{"formula": "ZrSnO4", "sg": "I41/a", "xc": "MACE-MPA-0 (machine-learned potential)", "remark": "doubtful: the cell and its end members may not have kept one structure", "formation energy referenced to the P42/nmc phases of ZrO2 and SnO2 [meV/atom]": -16.03}
{"formula": "Zr3SnO8", "sg": "No. 121", "xc": "r²SCAN", "remark": "doubtful: the cell and its end members may not have kept one structure", "formation energy referenced to the P42/nmc phases of ZrO2 and SnO2 [meV/atom]": -10.97}